Simulation summary

r2SCAN meta-GGA run on amorphous In-Ga-O with In:Ga = 2:1, 48 In atoms, quenched structure 1, no defects (remark: not checked against measurements; a learned potential made the glass) finished: SD over atoms of the In 1s chemical shift (initial state) = 0.28 eV, most negative initial-state In 1s XPS chemical shift from the mean binding energy = -0.67 eV, ΔBE_max(In 1s) (initial-state approximation, referenced to the site average) = 0.64 eV
r2SCAN meta-GGA run on amorphous In-Ga-Zn-O (In:Ga:Zn = 3:1:1), 42 In atoms, quenched structure 1, no defects (remark: not checked against measurements; a learned potential made the glass) finished: SD over atoms of the In 1s chemical shift (initial state) = 0.26 eV, most negative initial-state In 1s XPS chemical shift from the mean binding energy = -0.55 eV, ΔBE_max(In 1s) (initial-state approximation, referenced to the site average) = 0.60 eV
r2SCAN meta-GGA run on amorphous In-Ga-Zn-O (In:Ga:Zn = 4:2:3), 32 In atoms, quenched structure 3, no defects (remark: not checked against measurements; a learned potential made the glass) finished: SD over atoms of the In 1s chemical shift (initial state) = 0.28 eV, most negative initial-state In 1s XPS chemical shift from the mean binding energy = -0.50 eV, ΔBE_max(In 1s) (initial-state approximation, referenced to the site average) = 0.70 eV
r2SCAN meta-GGA run on amorphous In-Ga-Zn-O (In:Ga:Zn = 2:1:3), 24 In atoms, quenched structure 1, no defects (remark: not checked against measurements; a learned potential made the glass) finished: SD over atoms of the In 1s chemical shift (initial state) = 0.32 eV, most negative initial-state In 1s XPS chemical shift from the mean binding energy = -0.93 eV, ΔBE_max(In 1s) (initial-state approximation, referenced to the site average) = 0.60 eV
r2SCAN meta-GGA run on amorphous In-Ga-Zn-O (In:Ga:Zn = 2:2:1), 28 In atoms, quenched structure 4, no defects (remark: not checked against measurements; a learned potential made the glass) finished: SD over atoms of the In 1s chemical shift (initial state) = 0.25 eV, most negative initial-state In 1s XPS chemical shift from the mean binding energy = -0.66 eV, ΔBE_max(In 1s) (initial-state approximation, referenced to the site average) = 0.49 eV
r2SCAN meta-GGA run on amorphous In-Ga-Zn-O (In:Ga:Zn = 1:1:2), 18 In atoms, quenched structure 5, no defects (remark: not checked against measurements; a learned potential made the glass) finished: SD over atoms of the In 1s chemical shift (initial state) = 0.17 eV, most negative initial-state In 1s XPS chemical shift from the mean binding energy = -0.29 eV, ΔBE_max(In 1s) (initial-state approximation, referenced to the site average) = 0.30 eV
r2SCAN meta-GGA run on low-density amorphous InGaZnO4 (5.53 g/cm³), 24 In atoms, quenched structure 6, no defects (remark: not checked against measurements; a learned potential made the glass) finished: SD over atoms of the In 1s chemical shift (initial state) = 0.22 eV, most negative initial-state In 1s XPS chemical shift from the mean binding energy = -0.52 eV, ΔBE_max(In 1s) (initial-state approximation, referenced to the site average) = 0.40 eV
r2SCAN meta-GGA run on amorphous In-Ga-Zn oxide (In:Ga:Zn = 1:2:1), 18 In atoms, defect-free, quenched sample 3 (remark: not checked against measurements; a learned potential made the glass) finished: SD over atoms of the In 1s chemical shift (initial state) = 0.22 eV, most negative initial-state In 1s XPS chemical shift from the mean binding energy = -0.46 eV, ΔBE_max(In 1s) (initial-state approximation, referenced to the site average) = 0.35 eV
r2SCAN meta-GGA run on amorphous In-Ga oxide (In:Ga = 3:1), 54 In atoms, defect-free, quenched sample 1 (remark: not checked against measurements; a learned potential made the glass) finished: SD over atoms of the In 1s chemical shift (initial state) = 0.31 eV, most negative initial-state In 1s XPS chemical shift from the mean binding energy = -0.62 eV, ΔBE_max(In 1s) (initial-state approximation, referenced to the site average) = 0.77 eV